DFT results

t-ZrO2 (P42/nmc) with 6.25% N on the anion sites and 3.12% compensating O vacancies (per O site), Zr32O58N4 supercell, cell shape and volume relaxed to zero stress by PBEsol (remark: not checked against measurements) => minimum pseudocubic lattice parameter 5.069 Å, intermediate pseudocubic lattice parameter 5.080 Å, longest pseudocubic lattice parameter 5.140 Å
glassy InGaZnO4, O atom (neighbours Ga at 2.04 Å (which has 5 O), In at 2.05 Å (5 O), In at 2.18 Å (6 O); 2.61 Å from the defect) at interstitial H (charge -1; as H on metal; nearest metals Zn at 1.7 Å, Zn at 1.7 Å, In at 2.6 Å, Ga at 3.3 Å and Zn at 3.3 Å) by r2SCAN (remark: such values missed their lab check; a learned potential made the glass; usually not the lowest form at this charge) => ¹⁷O quadrupolar coupling constant C_Q -4.82 MHz, asymmetry η_Q of the quadrupole coupling tensor 0.65
RuAl(001)/BaTiO3(001)/RuAl(001) capacitor (P4mm film, Ru-terminated electrodes) under short-circuit boundary conditions, 16 cation planes thick, ending in TiO2 below and BaO above, CsCl-type RuAl strained to fit the film, abrupt single-domain model, polarized toward the top interface by r2SCAN+rVV10 (remark: not checked against measurements; the electrode is strained by up to 5.9%; carriers spilled into the film in r2SCAN+rVV10, so barriers and fields reflect a pinned band edge, not the interface) => zero-field polarization P_z of the local structure in the middle of the film 22.0 μC/cm2, electric displacement field at the center of the film 20.8 μC/cm2
α-cristobalite SiO2(101) with 4.9 single silanols per nm², etch step (*O)3SiH + HF(g) → (*O)3SiF + H2(g) (HF replacing H), 1.63 nm² cell by r2SCAN+rVV10 => E_HOMO of the reacted slab (E_vac = 0, any gas product removed) -8.11 eV, position of the slab's lowest empty electronic level after the step and loss of any gaseous product (vacuum level set to zero) -1.55 eV, Δμ per cell along the outward normal (final minus initial surface, any gaseous product removed) -0.13 e Å
iridium oxide (IrO2) [P42/mnm, no. 136], W-on-Ir substitution (W_Ir) by RPBE on r2SCAN geometries (remark: not checked against measurements) => dissolution energy of W with elemental bulk W and Ir as reference states -3.35 eV
suspended 6-cation-layer-thick membrane cut parallel to the (101) plane of polar orthorhombic HfO2 (Pmn2_1), indexed on a 3.4 × 5.1 × 3.8 Å cell, 1×2 cell, with 1 × (O²⁻ added on the positive face and O²⁻ taken off on the negative face) per 52 Å² cell by r2SCAN+rVV10 (remark: not checked against measurements; it may have no barrier to the lower form; only metastable) => cation-plane spacing d(1–2), numbered inwards from the face at the positive end of the polarisation 2.511 Å, cation-plane spacing d(2–3), numbered inwards from the face at the positive end of the polarisation 2.536 Å, cation-plane spacing d(3–4), numbered inwards from the face at the positive end of the polarisation 2.556 Å, cation-plane spacing d(4–5), numbered inwards from the face at the positive end of the polarisation 2.636 Å, cation-plane spacing d(5–6), numbered inwards from the face at the positive end of the polarisation 2.554 Å
elementary step RuCl2(CO)2* + * → RuCl(CO)2* + Cl* on Ru(0001) by rev-vdW-DF2 (remark: this method missed its lab check) => E_a from the adsorbed reactant 0.11 eV
cubic yttria [Ia-3, no. 206], interstitial Ru atom (Ru_i) by DD-RSH-CAM (remark: a lower state may be missing; less sure for a partly filled d or f shell; the host's gap may be too wide; this method missed its lab check) => transition level ε(+3/+2) measured from the VBM 2.61 eV, transition level ε(+3/+2) measured down from the CBM 4.47 eV, transition level ε(+2/+1) measured from the VBM 4.67 eV, transition level ε(+2/+1) measured down from the CBM 2.41 eV, transition level ε(+1/0) measured from the VBM 5.18 eV, transition level ε(+1/0) measured down from the CBM 1.90 eV
C on B's site beside P on N's site in free-standing monolayer h-BN by rev-vdW-DF2 (remark: depends on the cell's size; a lower bound, as the guest's own compounds aren't counted; not checked against measurements) => formation energy when neutral (B-rich, with C from graphite and P from black P) 4.78 eV, formation energy when neutral (N-rich, with C from graphite and P from black P) 4.78 eV
3C-gallium phosphide, vacancy–vacancy complex (V_Ga–V_P), charge -3, spin 1/2, about Cs symmetry, nucleus: Ga with 4 P at 2.35 to 2.37 Å, 3.95 Å from the atom with the most spin, mean of 2 alike by DD-PBE0 on HSE06 geometries => spin density integrated over the atom's Voronoi cell 0.025 electrons
inward hopping of O atoms at the IrAl(110) surface with Al/Ir termination, 2.0 × 10¹⁴ O atoms/cm², migration from the most favorable site no deeper than 2.15 Å to the most favorable one 2.15–4.3 Å deep by rev-vdW-DF2 + harmonic transition-state theory (remark: not checked against measurements; a whole plane shifted sideways, so it may depend on the slab's size) => common logarithm of the first-order rate constant (s⁻¹) at 200 °C 4.5, common logarithm of the first-order rate constant (s⁻¹) at 300 °C 6.0, common logarithm of the first-order rate constant (s⁻¹) at 400 °C 7.0
Ta on Mo's site beside an adatom of H in free-standing monolayer 2H-MoTe2 by HSE06 (remark: the defect holds the carrier little better than the perfect sheet does; the same atoms are lower as another defect; a charge is only barely stable; such values missed their lab check) => transition level ε(0/−1) measured from the VBM 1.55 eV, transition level ε(0/−1) measured down from the CBM 0.02 eV, ε(0/-1) vs. vacuum -3.66 eV